C12H8N2O4Pd [P21/c]
functional: HSE06
calculated band gap: 3.53 eV

tungsten sulfide selenide [P-3m1]
functional: r2SCAN+rVV10
elastic constant (C11): 230 GPa
elastic constant (C12): 50.0 GPa
elastic constant (C13): 10.7 GPa
elastic constant (C33): 49.5 GPa
elastic constant (C44): 16.1 GPa
elastic constant (C14): 0.0 GPa